## MgZnSe2 (R-3m), -3.6% biaxial strain in the (10-10) plane, other dimensions held
DFT-HSE06 results
calculated VBM–CBM gap: 1.15 eV

## YNi2Al (P63/mmc, No. 194)
DFT-r2SCAN results
phonon resistivity ρph perpendicular to c at T = 300 K: 11.88 uOhm cm
e-ph resistivity at 300 K (I ∥ c): 22.31 uOhm cm
electron-phonon coupling constant λ: 0.320
electronic mean free path at T = 300 K: 7.958 nm